MoFeAl4 [P6422]
functional: r²SCAN
maximum atomic magnetic moment μ$_{max}$: 2.34 Bohr magnetons
μ$_{0M}$: 0.27 T
magnitude of the spin polarisation P at the Fermi energy: 79 %
energy of the lowest non-ferromagnetic order relative to the ferromagnetic state: 59 meV per magnetic atom

tetragonal Rb$_{2}$GeCl$_{4}$ [I4/mmm, No. 139]
functional: HSE06
calculated minimum vertical gap between the valence and conduction bands: 2.12 eV